Crystal, Symmetry, Case, Theory, Result
AlCo₂Ta, Fm3̄m, "lanthanum substituting for tantalum, 1/8 substitution", PBEsol+DMFT, largest local d moment surviving at long times in the paramagnet 0.553 μB; instantaneous d-shell moment (maximum over sites) 1.471 μB
Te₈Ti₃V, R3̄m, "nanosheet, 1 monolayer", PBEsol+DMFT, largest local d moment surviving at long times in the paramagnet 1.759 μB; instantaneous d-shell moment (maximum over sites) 2.418 μB; quasiparticle mass renormalization 2.424
CaMg₂Pd₉, P4/mmm, "zinc substituting for magnesium, 1/4 substitution", PBEsol+DMFT, largest local d moment surviving at long times in the paramagnet 0.052 μB; instantaneous d-shell moment (maximum over sites) 0.577 μB
Cl₄FIn₂Ti, P4/mmm, -, PBEsol+DMFT, largest local d moment surviving at long times in the paramagnet 0.979 μB; instantaneous d-shell moment (maximum over sites) 1.328 μB
CoFe₂Ge, F4̄3m, -, PBEsol+DMFT, largest local d moment surviving at long times in the paramagnet 2.489 μB; instantaneous d-shell moment (maximum over sites) 2.707 μB
orthorhombic perovskite O₃ScY, -, "iron substituting for scandium, Fe doping level: 12.5%", PBEsol+DMFT, largest local d moment surviving at long times in the paramagnet 4.699 μB; instantaneous d-shell moment (maximum over sites) 4.728 μB
CrIrTi₂, P4/mmm, -, PBEsol+DMFT, largest local d moment surviving at long times in the paramagnet 0.641 μB; instantaneous d-shell moment (maximum over sites) 2.094 μB
Lu6RuO12, R-3, "neutral Li interstitial, 38-atom cell", PBEsol+DMFT, largest local d moment surviving at long times in the paramagnet 2.313 μB; instantaneous d-shell moment (maximum over sites) 2.648 μB